Calculated properties

Ba₂CuHgO₄ (P4/mmm), neutral O vacancy (V_O) (5-fold site), 32-atom supercell; DFT (PBEsol) (remark: doubtful); N(E) within ~0.4 eV of EF: 0.111 states/eV per atom
Cr₂Si₂Th (I4/mmm), neutral Th interstitial (Thᵢ), 25-atom supercell; r2SCAN meta-GGA; N(E) within ~0.4 eV of EF: 0.671 states/eV per atom; total spin magnetic moment of the cell: 0.000 μB; maximum local spin moment: 1.839 μB
HfN₆Ti₄Zr (C2/m); r2SCAN meta-GGA; N(E) within ~0.4 eV of EF: 0.394 states/eV per atom
PbSnTa₆ (Pm-3), neutral Ta antisite on the Sn site (Ta_Sn), 32-atom supercell; DFT (PBE) (remark: doubtful: the average over energy may be far from the value at the Fermi level itself, and can even change the other way); N(E) within ~0.4 eV of EF: 0.855 states/eV per atom